Calculated properties

When a Zn atom (bonded to 5 O at 1.96 to 2.19 Å) in amorphous Ga-Zn oxide (Ga:Zn = 1:2) (defect-free, quenched sample 3) is calculated with r2SCAN with semicore states (remark: such values missed their lab check; a learned potential made the glass), the ⁶⁷Zn quadrupole coupling constant (C_Q) is 13.0 MHz. When the product complex of the gas-phase ligand exchange Rh(C2H4)2(acac) + Si2H6 → RhH(C2H4)2 + CH3C(O)CHC(CH3)OSiH2SiH3 (singlet; acac: acetylacetonate) is calculated with ωB97X-D3(BJ), the Si–O separation for the bond created by the reaction is 1.76 Å and the MBO(Si–O) for the bond formed during the reaction is 1.60. When the Li_i-Li_Zn complex in wurtzite ZnO (lowest formation energy configuration for each q) is calculated with HSE06 (remark: not checked against measurements), the ΔE_f (q = 0) at a hydrostatic volume change ΔV/V_0 = -1.5% is 28 meV, the ΔE_f (q = 0) at a hydrostatic volume change ΔV/V_0 = +1.5% is -32 meV, the change in defect formation energy at -2% biaxial strain in the (001) plane for charge state 0 is 26 meV, the change in defect formation energy at +2% biaxial strain in the (001) plane for charge state 0 is -39 meV, the formation energy at -1% strain under [100] uniaxial stress relative to the unstrained crystal, charge state 0, energetically most favourable orientation is -8 meV and the formation energy at +1% strain under [100] uniaxial stress relative to the unstrained crystal, charge state 0, energetically most favourable orientation is -11 meV. When interstitial H near the interface of SiO2 on Si(001) under 1.5% biaxial compression (1.4 Å into the amorphous SiO2 from interface 1, bonded to 1 Si at charge +1, bonded to 1 O at charge -1, Fermi level at the VBM of Si, against H2 molecules) is calculated with HSE06 (remark: one site in one model; its rebonding leaves an atom further out short of a bond; the H stays a proton, with its electrons on the stack's own atoms; not checked against measurements), the formation energy (q = 0) is 0.85 eV and the formation energy (q = -1) is 1.93 eV. We ran HSE06 on the Cu_Al defect in rhombohedral LaAlO3 (overall spin moment 2 μB when the defect charge is 0, 1 μB when it is -1) and found that its total mass-weighted distortion ΔQ (0/-1) is 2.15 amu^½ Å and its maximum atomic displacement between charge states 0 and -1 is 0.11 Å. When the reaction Nb-O + HCl → Nb-Cl + H-O of one molecule with one Nb-O bond in amorphous phase of Nb2O5 (attack on Nb bonded to 7 O, cleaving one typical 1.94 Å bond to O that bridges 2 Nb at 166°) is calculated with r2SCAN+rVV10 (remark: this method missed its lab check on reaction energies; a learned potential made the glass; other bonds change too; the search is unsure in glasses with a metal; the molecule falls apart with no barrier; the attacked bond doesn't fully break), the energy of reaction from the separated gas molecule and glass, negative when energetically favored is -0.03 eV. We ran harmonic transition-state theory on optB88-vdW//rev-vdW-DF2 on the reaction AlH(CH3)2* → AlH(CH3)* + CH3* on Al-terminated RuAl(100) precovered with 1.9 tmm per nm² (1.07 nm² cell, tmm: trimethylenemethane) (remark: the same calculation in rev-vdW-DF2 missed its lab check on clean surfaces' barriers) and found that its base-10 logarithm of the forward reaction rate constant in s⁻¹ at 200 °C is 1.8, its base-10 logarithm of the forward reaction rate constant in s⁻¹ at 300 °C is 3.7, its base-10 logarithm of the forward reaction rate constant in s⁻¹ at 400 °C is 5.1, its common logarithm of the rate constant of the back reaction in s⁻¹ per site, at 300 °C and unit coverages is 6.8 and its log10 γ (reaction probability per gas-phase collision with the surface, no blocking by the layer, 300 °C) is 0.0. We ran HSE06 on r2SCAN geometries on a Ga atom (bonded to 4 O; 3.53 Å from the defect) at interstitial H (charge +1; as a hydroxyl; nearest metals Ga at 2.3 Å, Ga at 2.5 Å, Ga at 2.6 Å, Ga at 2.7 Å and Ga at 2.9 Å) in a-In-Ga-O (cation ratio In:Ga = 1:5) (remark: such values missed their lab check; a learned potential made the glass; the sign means little, as η is near 1) and found that its gallium-71 quadrupolar coupling C_Q is 12.5 MHz.